Computed values

Within r²SCAN with a full core hole, an O atom (neighbours Ga at 1.88 Å (which has 4 O), Ga at 1.90 Å (4 O), In at 2.12 Å (6 O)) in amorphous 2:2:1 indium-gallium-zinc oxide (melt-quench model no. 7, without defects, 1 eV smearing, energy calibration from the experimental ZnO peak position) (remark: such values missed their lab check; a learned potential made the glass) is found to have a rising-edge energy at 0.25 Mb in the O K-edge absorption spectrum of 532.57 eV, an O K-edge absorption centroid position in the 528–548 eV window of 538.46 eV, an energy position of peak 1 of 3 in the O K-edge X-ray absorption near-edge structure of 534.2 eV, an O K-edge absorption peak energy (2nd of 3 peaks) of 536.8 eV and an O K-edge absorption peak energy (3rd of 3 peaks) of 543.4 eV. Within r²SCAN+rVV10, an isolated slab with 6 metal-atom layers built from bulk P21/c HfO₂ in the (001) orientation (2x1 cell, bare film, Ti-doped at 1 Hf sites, cell area 53 Å², dopants in the central layers) (remark: not checked against measurements) is found to have an average bond-vector distortion on doping, cation layer 1 from the surface, two-face average of 0.01 Å, an average bond-vector distortion on doping, cation layer 2 from the surface, two-face average of 0.03 Å and an average bond-vector distortion on doping, cation layer 3 from the surface, two-face average of 0.07 Å. Within HSE06 ΔSCF on r²SCAN+rVV10 geometries, an O atom (in C4H10AlO; bonded to C and Al; accepting an H bond from O) of the adsorbed product of the step O-H* + AlMe2(OiPr) → O-AlMe(OiPr)* + CH4 on hydroxylated anatase TiO2(001), with 4.7 terminal OH per nm² (coverage 0.78 per nm²) (remark: not checked against measurements; the real surface's full reconstruction is left out; the product may have lower forms) is found to have a shift in oxygen 1s binding energy from that of oxygen bonded to carbon and aluminum in dimethylaluminium isopropoxide vapour of 0.14 eV. Within ωB97M-V/SMD//B3LYP-D4, Si-Si cleavage by HF₂⁻(aq) in SiGe modeled as the SiF₃-Si(SiH₃)₂GeH₃ cluster (with 3 extra explicit water molecules and 1 M etchant, via an associative route) (remark: this method missed its lab check; the change with temperature is unreliable) is found to have a largest free energy barrier at 80 °C measured from the reactants or any preceding minimum of 31.8 kJ/mol and a log10 of the Eyring rate constant per bond (s⁻¹) at 80 °C and 1 M etchant of 8.2.